Crystal & Space group & System & Theory & Poisson's ratio (Hill average) & Longitudinal speed of sound in a polycrystal [km/s] & Transverse speed of sound in a polycrystal [km/s] & Elastic Debye temperature [K] & experimental value \\
\hline
zinc telluride & - & - & DFT-LDA & 0.296 & 3.898 & 2.099 & 232.7 & Poisson's ratio 0.31, longitudinal speed of sound 3.8 km/s (298 K), Debye temperature 220 K \\
rock-salt MgSe & Fm-3m & - & DFT (PBEsol) & 0.222 & 5.422 & 3.241 & 391.9 & - \\
C15 Zn$_2$Hf & - & - & DFT (r2SCAN) & 0.262 & 4.480 & 2.543 & 333.1 & Debye temperature 289 K (cubic Laves phase, MgCu2 type, polycrystal, calorimetric, at 0 K, zero field) \\
L12 AuAg$_3$ & - & in the Ag$_3$In lattice & WC & 0.365 & 3.299 & 1.521 & 194.4 & - \\
cubic Eu$_3$SrO$_4$ & Pm$\bar{3}$m, cubic & - & DFT (PBE) & 0.227 & 4.788 & 2.845 & 368.0 & - \\
Li3NbS4 & P-43m & - & DFT (PBEsol) & 0.261 & 3.296 & 1.876 & 206.3 & - \\
cubic perovskite AlBiO3 & Pm-3m & - & revPBE & 0.245 & 6.185 & 3.593 & 531.9 & - \\
Ca6SiGeN2 & Fm-3m & - & DFT-LDA & 0.231 & 6.530 & 3.862 & 464.2 & - \\